Task: estimate the r²SCAN with HSE06 band edges result for a Cr_Mg center in ordered Mg0.125Zn0.875Se [F-43m] (chemically ordered alloy) (remark: such peaks were too low in GaN; this method missed its lab check on levels).
Answer: PL band maximum ħω_max for radiative capture of a CBM electron in charge state +1 1.29 eV

Task: estimate the ωB97M-V//PBE0-D3(BJ) result for the gas-phase reaction CuCp(NH3) → CuCp + NH3 (remark: this method missed its lab check).
Answer: Gibbs free energy of reaction at 500 K and 1 bar 74 kJ mol⁻¹ and Gibbs free energy of reaction at 700 K and 1 bar 47 kJ mol⁻¹

Q: What does DD-r²SCAN give for the V_O–C_O center in baddeleyite-type hafnium oxide (first O site 4-coordinate by Hf, mean 2.20 Å, second O site 3-coordinate by Hf, mean 2.08 Å, spin-only moments 0 μB (charge +2) and 1 μB (charge +1), charge +1 in a higher-lying local minimum) (remark: it has rearranged away from the named sites; one charge is never the lowest (negative U); one vibration describes it poorly; the host also self-traps holes; such barriers missed their lab check, and real ones can be far lower)?
A: The non-radiative hole-capture barrier by Marcus theory, starting from charge state +1 is 2.47 eV.

Q: What does DFT-HSE06 give for interstitial oxygen near the interface between amorphous HfO2 and the underlying amorphous In2O3 (3.1 Å from interface 1 in a-HfO2, bonded to 3 Hf for q = 0 and to 3 Hf for q = -2) (remark: one site in one model; one charge is only metastable; includes a wider rearrangement of the stack; the defect moves or rebonds away from this site; not converged with the cell's size; its depth differs with its charge; this method missed its lab check; includes rebonding)?
A: The 1D configuration coordinate offset ΔQ, charge states 0/-1 is 20.0 amu^½ Å.

Q: What does ωB97X-D3(BJ) give for Al(C2H5)3 + HBr → Al(C2H5)2Br + C2H6 (gas-phase protonolysis)?
A: The length of the newly formed Al–Br bond in the first product is 2.27 angstrom, the MBO(Al–Br) for the new bond in the first product is 1.12, the q_Al (Hirshfeld, product 1) is 0.54 e, the new H–C bond length in the second product is 1.10 angstrom and the Mayer bond order (MBO) of the newly formed H–C bond in the second product is 0.98.

Task: estimate the DFT-r2SCAN result for an O atom (bonded to 3 In and 1 Zn; 3.60 Å from the defect) at interstitial H (charge +1; as a hydroxyl; nearest metals Zn at 2.3 Å, Zn at 2.5 Å, Zn at 2.8 Å, Ga at 3.1 Å and Zn at 3.1 Å) in a-InGaZnO (In:Ga:Zn = 3:1:2) (remark: not checked against measurements; a learned potential made the glass; without the cell's charged background, about 0.2 eV higher per unit of positive charge; with the core hole its sign may differ).
Answer: initial-state O 1s binding energy relative to the average for oxygen in the defect-free film -0.03 eV and initial-state O 1s core-level binding energy shift relative to the same atom in the defect-free structure -0.17 eV

Q: What does DFT-HSE06 give for C_Ga near the interface of the SiO2-capped polar faces of GaN (3.7 Å deep in GaN, interface 1, Ga-face (0001) GaN/SiO2) (remark: one site in one model; this method missed its lab check)?
A: The (+2/+1) charge transition level above the VBM of GaN is 0.36 eV, the (+1/0) charge transition level above the VBM of GaN is 2.71 eV and the (0/-1) charge transition level above the VBM of GaN is 3.14 eV.

Q: What does DFT-PBEsol give for one adsorbed Au atom on an Zr(0001) substrate?
A: The closest Zr separation at the diffusion saddle point (lowest-barrier hop) is 2.70 angstrom, the transition-state height above the clean surface's topmost atom, for the lowest-barrier hop is 1.96 angstrom and the unsigned Hirshfeld spin moment of the adatom in the transition state for the easiest hop is 0.00 μ_B.